DFT results

When NbBi2Y4SbO14 [C2/m, No. 12] is calculated with DFT (PBE), the atomic volume is 14.1 Å³ per atom.

When SnGa2NiO6 [P-6m2, No. 187] is calculated with optB88-vdW, the density of states within about 0.2 eV of the Fermi energy is 0.127 states/eV per atom.

We ran GW (G0W0 from PBE) on TiGeSi2O8 [P3m1, No. 156] and found that its calculated energy gap is 7.09 eV.

We ran PET-OMat-S (machine-learned potential) on Hg2Ca2CS [P-6, No. 174] and found that its atomic volume is 21.3 Å³ per atom.

When wurtzite BP (+3% [11-20] uniaxial strain) is calculated with RPBE, the strain energy is 12.09 meV/atom and the stress along the uniaxial loading direction (positive for tension) is 10.41 GPa.

We ran BLYP on L12 Ga3Lu (+4.5% [111] uniaxial strain) and found that its density of states within about 0.2 eV of the Fermi energy is 0.399 states/eV per atom, its mean Fermi velocity ⟨vF⟩ is 7.366 10⁵ m/s, its strain energy is 7.012 meV/atom and its stress along the uniaxial loading direction (positive for tension) is 2.129 GPa.

When TiV3S4Se4 [P-6m2, No. 187] is calculated with r2SCAN+rVV10, the magnetic moment per atom is 0.23 μB per atom.

When a sheet of SnPtS2Se2 (+1.2% biaxial strain in its plane) is calculated with rVV10 (remark: doubtful: it includes the strain energy of another functional's geometry), the strain energy is -0.954 meV/atom.